At the rev-vdW-DF2 level, a two-dimensional crystal of 2H-molybdenum ditelluride (P6_3/mmc, hexagonal) (2 monolayers) (remark: doubtful) shows a hole effective mass mh* harmonically averaged over directions of 4.400 m_0.
According to GGA-PBEsol, CoCu2Ni (I-4m2, tetragonal) has an average volume per atom of 10.8 Å3/atom.
At the LDA level, O-site N (NO) (site 2 of 3) in thortveitite-type indium disilicate (with 7.14% nitrogen) shows a length of lattice vector a of 6.584 Å, a unit-cell parameter b of 8.567 Å, a lattice parameter c of 4.717 Å, a mean dopant–neighbour distance over the 2 closest atoms of 1.662 Å and a volumetric strain based on volume per atom of 0.921 %.
At the GGA-PBE level, NiPdRuSi6 (I4mm, tetragonal) shows an average volume per atom of 14.9 Å3/atom.
At the r²SCAN level, a neutral O vacancy (site 4 of 4) in a sheet of W4S3O5 (36-atom cell, from the pure elements) shows an energy of formation of 4.55 eV.
At the GGA-PBEsol level, K-site Sr (SrK) in Au3KRb2Sb2 (R-3m, rhombohedral) (1-in-4 replacement) shows a calculated maximum gap around the Fermi energy of 0.390 eV and a calculated energy of the lowest unoccupied state relative to the highest occupied state of 0.000 eV.
According to optB86b-vdW, a (11-20) slab of C2SiW (P3m1, trigonal) (7.7 Å thick film) (remark: doubtful: it includes the strain energy of another functional's geometry) has a γ_surf of 2.38 J m-2.
According to GGA-PBE, a (001) slab of vanadium dioxide(R) (4.3 Å thick film) has an average nearest-neighbour interatomic distance of 1.809 Å, a geometric slab thickness excluding atomic radii of 2.757 Å and a shortest interatomic distance of 1.797 Å.